crystal & symmetry & method & CIELAB lightness L* & a* coordinate in CIELAB color space & b* (CIELAB color) & C* (CIELAB color) \\
\hline
Zr4InS8 & R-3m & r2SCAN+rVV10 & 61 & 0.00 & -12 & 12 \\
DyPd2Ge2 & I4/mmm & r²SCAN & 74 & 7 & 8 & 11 \\
Pd5Pt4In4 & I4/m & r²SCAN & 80 & 2 & 5 & 5 \\
Zn5Rh3 & I4/mmm & r²SCAN & 80 & 1 & 6 & 6 \\